compound; symmetry; case; theory; remark; result
α-cristobalite SiO₂(101) surface with 4.9 single silanol groups/nm²; -; "reaction Al-O-H* + SiCl4 → Al-O-SiCl3* + HCl (next cycle's ligand exchange; following O-H* + AlMe3 → O-AlMe2* + CH4 and then O-AlMe2* + H2O → O-AlMe(OH)* + CH4 and then O-AlMe(OH)* + H2O → O-Al(OH)2* + CH4; the grafted Al is bonded to one O and one OH of the surface), 1.63 nm² cell"; HSE06-D3(BJ)//r2SCAN+rVV10; "not checked against measurements; the starting surface has a lower form"; "adsorption energy E_ads of the reactant (negative = exothermic) -0.58 eV; reaction energy from separated reactants to separated products -0.83 eV; net energy change for adsorption plus surface reaction, starting from separated reactants and excluding product desorption -1.11 eV; E_des of the gas-phase product 0.28 eV"
the aqueous cleavage of the Zr-O bond of Zr(OSiH3)2(OH)-OSiH3 (a cluster model of a silicate of Zr) by HF; -; 3 further explicit waters, etchant at 1 mol/L, a path on which the metal first binds the new group; ωB97M-V/C-PCM//B3LYP-D4; "this method missed its lab check; includes the metal's uptake of water; the metal may hold too few waters; forms with a further bridge, which can be much lower, were left out"; Gibbs free energy of the product complex relative to the separated reactants at 25 °C -58.7 kJ/mol
amorphous In-Zn oxide (In:Zn = 1:1); -; O atom (bonded to 2 In and 2 Zn at 1.95 to 2.34 Å), defect-free, quenched sample 5; HSE06 on r2SCAN geometries; "such values missed their lab check; a learned potential made the glass"; nuclear quadrupole coupling constant C_Q of ¹⁷O -3.76 MHz
bare β-Si3N4(0001); -; "reaction AlMe2* → AlMe* + Me* (further dissociation; following AlMe3 → AlMe2* + Me*; the grafted Al is bonded to three N and one Si of the surface), 1.50 nm² cell"; r2SCAN+rVV10; "a ligand had already left the adsorbed group, unlike in the equation; the starting fragment isn't quite the equation's"; "ZPE correction to the forward activation energy -0.03 eV; zero-point correction to the reaction energy 0.03 eV"
dissociation of adsorbed CH₃OH into adsorbed CH₂OH and H on Ir(111) with 1.9 preadsorbed Cp ligands per nm²; -; 1.61 nm² cell; optB88-vdW//rev-vdW-DF2; "the same calculation in rev-vdW-DF2 missed its lab check on clean surfaces' barriers; the layer has a lower arrangement that the search missed; any barrier to entering the layer is left out"; apparent activation energy relative to the gas-phase reactant 0.23 eV
bare Co(0001) surface; -; reaction AlMe3 → AlMe2* + Me* (dissociative adsorption), 0.84 nm² cell; r2SCAN+rVV10; other bonds change too; "zero-point-energy correction to the energy barrier from the initial state of the path 0.00 eV; zero-point energy correction to the transition-state energy relative to the separated reactants 0.00 eV; ZPE(product) − ZPE(separated reactants) -0.01 eV"
bare tetragonal SrTiO3(001), TiO2-ended; -; ordered monolayer of the phosphonic acid C12H27O3P (R-PO(OH)2 → RPO3H* + H*, R = dodecyl, H* on a surface anion), 4.95 molecules per nm², 3 per cell; optB88-vdW on rev-vdW-DF2 geometries; "this kind of calculation missed its lab check; such changes were mostly too negative; a proton has passed between the heads, so the equation gives their average form"; ΔΦ (vacuum level shift, no band bending) -0.76 eV
cubic diamond (C); -; Ru_{C}, charge +1, spin 1/2, about D2d symmetry, nucleus: Ru with 12 C at 1.82 to 2.58 Å, part of the defect and with the most spin; PBEsol on HSE06 geometries; "transition-metal guests' couplings missed their lab check; another electronic state than HSE06's; not a gapped ground state in this method; the orbital term is left out, and may be large"; "isotropic HFCC of ¹⁰¹Ru 7.56 MHz; ¹⁰¹Ru anisotropic hyperfine constant b (A∥ = a + 2b) -14.0 MHz"
NiSi₂; Fm3̄m, cubic; Ir_{Ni}; r2SCAN meta-GGA; -; "partial charge on iridium from Bader analysis -2.37 e; magnetic moment on the Ir atom 0 μ_B; trace of the relaxation volume tensor 6.1 Å^3; nearest Ir–Si separation 2.43 Å"
amorphous HfO₂ with a surface OH density of 6.7 nm⁻²; -; "N atom (in a molecule with no bond to the surface; bonded to H and 2 Si; accepting an H bond from O, donating an H bond to O) of intact adsorbed SiMe3(NHSiMe3), coverage 0.84 per nm²"; PBEsol ΔSCF on r2SCAN+rVV10 geometries; "not checked against measurements; one small patch, and a learned potential made the glass"; N 1s core-level shift relative to N bonded to H and 2 Si in gas-phase SiMe3(NHSiMe3) -0.57 eV
gaseous MoCl5(hmds); -; name: (bis(trimethylsilyl)amido)pentachloromolybdenum; ωB97M-V without VV10//ωB97X-D3(BJ); not checked against measurements; static isotropic electronic polarizability α_iso 37.9 Å^3
a-In–Ga–Zn–O with cation ratio In:Ga:Zn = 2:3:1; -; "Zn atom (neighbours O at 2.05, 2.10, 2.12 and 2.14 Å; H at 1.74 Å; nearest metal Ga at 2.87 Å; 1.74 Å from the defect) at interstitial H (charge -1; as H on metal; nearest metals Zn at 1.7 Å, Zn at 2.0 Å, In at 2.4 Å, In at 2.8 Å and Ga at 3.6 Å)"; HSE06 ΔSCF on r2SCAN geometries; "not checked against measurements; a learned potential made the glass; usually not the lowest form at this charge; includes a lasting rearrangement of the glass; without the cell's charged background, about 0.2 eV higher per unit of positive charge"; Zn 2p core-level binding energy shift relative to the Zn average in the defect-free film -0.18 eV
the gas-phase dissociation Ti(OMe)4(OMe2)⁺ → Ti(OMe)4 + Me2O⁺; -; -; ωB97M-V//ωB97X-D3(BJ); not checked against measurements; ΔE_diss(0 K) 1.98 eV
a-In–Ga–Zn–O with cation ratio In:Ga:Zn = 2:1:1; -; "In atom (neighbours O at 2.08, 2.10, 2.12 and 2.14 Å; nearest metal Ga at 2.99 Å; 1.84 Å from the defect) at an O vacancy with one H 3.4 Å away (charge 0; as H on metal; the missing O was bonded to 3 In and 1 Zn; the metals nearest to the vacant site are Ga at 1.7 Å, In at 1.8 Å, In at 2.3 Å, Zn at 2.9 Å and In at 3.6 Å)"; LAK on r2SCAN geometries; "a learned potential made the glass; this form is never the stable one in HSE06"; "atomic s spin population ρs in the PAW sphere 0.016 electrons; l = 1 projected spin population in the atom's PAW augmentation sphere 0.018 electrons; spin-up minus spin-down d occupation in the atom's PAW sphere 0.010 electrons"
N vacancy with added F near the Si₃N₄/Si(001) interface; -; 3.7 Å into the amorphous Si3N4 from interface 1; r2SCAN meta-GGA; "one site in one model; not checked against measurements"; "binding energy of F relative to an interstitial F 4.5 Å into the amorphous Si₃N₄, EF at the valence-band maximum of Si (positive = bound) 2.08 eV; fluorine binding energy relative to the interstitial 4.5 Å inside amorphous Si₃N₄, with the Fermi level at the middle of the Si band gap (positive if bound) 1.85 eV; F binding energy, EF at the bottom of the Si conduction band, reference interstitial F 4.5 Å into amorphous Si₃N₄, positive when bound 1.23 eV"
reaction Al(iPr-amd)(C₂H₅)₂* → Al(C₂H₅)₂* + iPr-amd* on Al-terminated Ni₂Al₃(101̄1); -; iPr-amd: N,N'-diisopropylacetamidinate; harmonic transition-state theory on optB88-vdW//rev-vdW-DF2; "the same calculation in rev-vdW-DF2 missed its lab check on barriers; no saddle was found on the path"; "log10 of the forward rate coefficient in s⁻¹ at 200 °C 6.3; log10 of the forward rate coefficient in s⁻¹ at 300 °C 8.0; log10 of the forward rate coefficient in s⁻¹ at 400 °C 9.1; log10 of the site-normalized backward rate constant in s⁻¹ at unit coverages, 300 °C 2.5; reactive sticking coefficient at 300 °C (log10) 0.0"
one H sitting in an O vacancy of amorphous In-Ge oxide having In:Ge = 5:1; -; mean over 7 sites with 4 In around the site; HSE06 hybrid DFT; "a learned potential made the glass; not checked against measurements; in r2SCAN it would probably ionise first at some sites"; ΔE‡ of the lowest-barrier hop from H on metal to hydroxyl, defect charge +1 1.26 eV
a-In–Ga–Zn–O with cation ratio In:Ga:Zn = 5:1:3; -; "In atom (bonded to 5 O; 2.83 Å from the defect) at interstitial H (charge +1; as a hydroxyl; nearest metals In at 2.6 Å, In at 2.6 Å, In at 2.7 Å, In at 2.7 Å and In at 2.8 Å)"; r2SCAN meta-GGA; "such values missed their lab check, which had only other elements; a learned potential made the glass; the sign means little, as η is near 1"; "¹¹⁵In NMR quadrupolar coupling parameter C_Q -214 MHz; asymmetry parameter η of the electric field gradient tensor 0.92"
bare GaN(10-10); -; "surface Ga atom (bonded to 3 N, and to C of the adsorbate; 0.2 Å above the adsorbate-free surface's top heavy atom) beside reacted Pt(MeCp)Me3 (split into C8H13Pt (on Ga and N) and CH3 (on Ga)), coverage 1.01 per nm²"; r2SCAN ΔSCF on r2SCAN+rVV10 geometries; "its lab check passed, but had no case like this; other products may be lower"; "Ga 2p3/2 binding energy shift relative to the substrate peak -0.06 eV; initial-state Ga 2p3/2 chemical shift referenced to the substrate signal -0.13 eV; relaxation contribution to the Ga 2p3/2 chemical shift with respect to the substrate peak 0.07 eV"
a-GaZnO (Ga:Zn = 1:1); -; "Zn atom (bonded to 4 O; 3.91 Å from the defect) at interstitial H (charge +1; as a hydroxyl; nearest metals Ga at 2.4 Å, Zn at 2.6 Å, Ga at 3.2 Å, Zn at 3.4 Å and Zn at 3.6 Å)"; LAK on r2SCAN geometries; "such values missed their lab check; a learned potential made the glass; includes a lasting rearrangement of the glass"; nuclear quadrupole coupling constant C_Q of ⁶⁷Zn -20.4 MHz
ferroelectric SrBi₂Ta₂O₉; -; Ga_{Ta}; r2SCAN meta-GGA; this charge state isn't settled; Ga local moment for q = +1 (PAW sphere) -0.01 μ_B
AlN(101̄0) with OH on every surface Al and H on every surface N, one per atom; -; reaction O-H* + WF6 → O-WF5* + HF (first ligand exchange), 0.93 nm² cell; ωB97M-V//r2SCAN+rVV10; "r2SCAN+rVV10 missed its lab check on barriers; other bonds change too"; "forward reaction barrier from the adsorbed state 0.39 eV; overall energy barrier including desorption (largest rise from any state to a later one) 0.67 eV"
Cu at an Ta site in a-Ta₅₀Si₂₀N₃₀; -; mean over sites; RPBE on r2SCAN geometries; "not checked against measurements; a learned potential made the glass; some hops end in hardly any well; only 1 site gave a value; sites were chosen for an easy hop of the host's atom"; vacancy-hop activation energy relative to Ta self-diffusion (migration barrier difference minus binding energy) -0.90 eV
4% biaxially tensile-strained free-standing ML 2H-WSe₂ containing one F_Se defect; -; -; HSE06 hybrid DFT; "a lower bound, as the guest's own compounds aren't counted; not checked against measurements"; "E_f (q = 0, W-rich, μ_F from F₂ gas) -0.89 eV; E_f (q = 0, Se-rich, μ_F from F₂ gas) 0.01 eV"